Calculated properties

We ran ωB97M-V/SMD//B3LYP-D4 with no outer waters on the [Cu(C₅H₇O₂)₂]⁻ anion in water (distorted trigonal planar, singlet, ligand bound by 1 C and 2 carbonyl O; ligand, in any protonation state: acetylacetonate) and found that its IAO-derived charge on the copper atom is 0.79 e and its mean intrinsic atomic orbital charge per acetylacetonate ligand is -0.89 e.